First-principles data

Zn2Hg2CdTe5 (space group Imm2, No. 44), +2.25% axial strain along [100] at fixed cross-section
functional: Stillinger-Weber (force field)
energy relative to the unstrained cell: 3.714 meV/atom
uniaxial stress, positive in tension: 1.671 GPa

Ga2B2N3P (space group Pmm2, No. 25)
functional: HSE06@PBE
theoretical band gap: 2.29 eV

Cd3SSe2 (space group I-4m2, No. 119)
functional: SevenNet-0 (machine-learned potential)
formation energy: -0.63 eV/atom

NbTa3O8 (space group P2/m, No. 10)
functional: PET-OMat-S (machine-learned potential)
shear modulus (Hill average): 100.5 GPa
Young's modulus (Hill average): 263.9 GPa
Poisson's ratio (Hill average): 0.313
longitudinal speed of sound in a polycrystal: 6.498 km/s
transverse speed of sound in a polycrystal: 3.388 km/s
elastic Debye temperature: 492.0 K

Pt2NiZn (space group C2/m)
functional: LDA
bulk modulus: 257 GPa

HfZr4C2N3 (space group R-3m), +3.6% uniaxial strain along [0001]
functional: PET-OMat-S (machine-learned potential)
volume: 12.7 Å³/atom

LaSb2CoO6 (space group R3, No. 146), pressure: 7.5 GPa
functional: PBEsol
lattice constant a: 5.658 Å
lattice constant c: 13.58 Å
density: 7.110 g/cm³
mean distance to the nearest neighbour: 2.123 Å
mean distance from the Co site to its 6 nearest neighbours: 2.102 Å

PdPt3Si4 (space group Pm, No. 6), +1% strain applied along the [100] axis
functional: PBE
volume: 15.4 Å³/atom